Calculated properties

r²SCAN+rVV10 gives Sr2Cr(BO3)2 in C2/m an E_f of -2.86 eV per atom.
DFT-r2SCAN gives Sr4FeScO8 in P4/mmm an E_f of -2.77 eV per atom.
r²SCAN+rVV10 predicts that Rb3Th2Cl9 in R-3c has an E_f of -2.34 eV per atom.
DFT-r2SCAN gives URuB in Pnma an E_f of -0.30 eV per atom.
DFT-PBE gives Li4Si in R-3m an E_f of -0.22 eV per atom.
r²SCANh predicts that Rb2TiTeO6 in R3 has an E_f of -2.08 eV per atom.
DFT-r2SCAN gives CoO2 in I4_1/amd an E_f of -0.95 eV per atom.
DFT-r2SCAN gives KNO3 in R3m an E_f of -1.06 eV per atom. Experiment gives KNO3 (niter, Pnma) a formation enthalpy of -117.76 kcal/mol (298 K).